Computed values

| crystal | space group | case | functional | remark | result |
|---|---|---|---|---|---|
| orthorhombic LaNiGa7 | Cmcm | (021) surface, without spin polarization | r2SCAN | - | surface formation energy 0.9 J m-2 |
| D022 TaGa3 | - | - | r2SCAN | - | formation energy -0.2 eV atom⁻¹ |
| monoclinic Sr6Pb12(OH)4S15Br2 | C2/m | - | vdW-DF3-opt2 | - | net magnetic moment μ 0.0 μB/atom |
| tetragonal MnTi2O6 | I41/amd | - | r2SCAN | the magnetic order is undecided | net magnetic moment μ 0.0 μB/atom |
| Co3Pt7Ga2 | Immm | (132) surface, slab: large | RPBE | - | ΔE_O (RPBE) 0.71 eV |
| Ac3Cu4Si4 | Immm | (017) surface | r2SCAN | - | surface formation energy 1.0 J m-2 |
| orthorhombic Ba5(BO3)3Br | Pnma | - | HSE06 | - | calculated min. direct gap 5.73 eV |
| MgTaF7 | Imma | (011) surface | r2SCAN+rVV10 | may be polar | surface formation energy 0.4 J m-2 |
| orthorhombic ScFeGe | Pnma | - | r2SCAN | - | density ρ 5.89 g/cm3; atomization energy per atom 4.77 eV atom⁻¹; electronic DOS g(EF) 0.626 per eV per atom |
| trigonal NiAlTe2 | P-3m1 | - | r2SCAN+rVV10 | - | volume 26 Å³/atom |
| hexagonal TiCuGe | P-62m | - | r2SCAN | - | K0 140 GPa |
| triclinic BaLa2O4 | P1 | - | r2SCAN | - | optical dielectric constant calculated with r2SCAN 3.74 |
| monoclinic CaMgSnS4 | P2/m | - | r2SCAN+rVV10 | - | density ρ 3.31 g/cm3; energy relative to competing phases 10 meV/atom; atomization energy per atom 4.22 eV atom⁻¹ |
| monoclinic CdZnBe3S5 | P21 | - | HSEsol | - | net magnetic moment μ 0.0 μB/atom |
| triclinic Li6Ca3MgP2N8 | P1 | (10-1) surface | r2SCAN | may be polar | surface formation energy 1.1 J m-2 |
| rhombohedral CsPrTe2 | R-3m | - | r2SCAN+rVV10 | - | volume 42 Å³/atom |
| rhombohedral KIn3Ga2O8 | R-3m | - | r2SCAN | - | density ρ 6.25 g/cm3; energy relative to competing phases 44 meV/atom; atomization energy per atom 4.51 eV atom⁻¹ |
| monoclinic Cd5I8 | P2/m | - | r2SCAN+rVV10 | - | rigidity modulus 7 GPa; elastic modulus (E) 18 GPa |
| cubic LaAcCoAlO6 | F-43m | - | HSE06 | - | bulk modulus calculated with the HSE06 hybrid functional 213 GPa; elastic shear modulus μ at the HSE06 level 139 GPa; HSE06 Young's modulus 343 GPa |
| cubic HfGe | P213 | - | r2SCAN | - | net magnetic moment μ 0.0 μB/atom |
| rhombohedral KSc3S4 | R-3m | - | r2SCAN+rVV10 | - | K0 75 GPa |
| monoclinic Li8Th3ZrTe12 | P2 | - | r2SCAN | - | net magnetic moment μ 0.0 μB/atom |
| orthorhombic LiBi3O8 | Cmmm | (130) surface | r2SCAN+rVV10 | - | surface formation energy 1.0 J m-2 |
| tetragonal CuAg5 | P4/mmm | - | r2SCAN | - | density ρ 10.22 g/cm3; energy relative to competing phases 44 meV/atom; atomization energy per atom 3.00 eV atom⁻¹; electronic DOS g(EF) 0.26 per eV per atom |